DFT results

With PBEsol on HSE06 geometries, we obtain for Ir in an interstitial position in 4H-CSi (4H polytype, charge +2, spin 1/2, about Cs symmetry, nucleus: Si with 4 C at 1.86 to 1.88 Å, 4.03 Å from the atom with the most spin) (remark: this charge is never the stable one; sensitive to the k-mesh) a site spin magnetisation (Voronoi-cell integration) of 0.036 electrons.
With PBEsol on HSE06 geometries, we obtain for a pair made of Ta substituting for Hf and La substituting for Hf in ferroelectric orthorhombic HfO2 (charge +1, spin 1/2, about C1 symmetry, nucleus: Hf with 7 O at 2.02 to 2.24 Å, 2.09 Å from the atom with the most spin) (remark: a lower, rearranged state exists; the electron may be partly the host's own) a site spin magnetisation (Voronoi-cell integration) of -0.008 electrons.